We ran r²SCAN on Cu3Sn [P63/mmc] and found that its field gradient Vzz (Cu) is -0.79 ×10²¹ V/m², its field gradient's asymmetry (Cu) is 0.57, its quadrupole coupling size (Cu) is 4.18 MHz, its highest NQR line (Cu) is 2.20 MHz, its field gradient Vzz (Sn) is -1.45 ×10²¹ V/m² and its field gradient's asymmetry (Sn) is 0.00.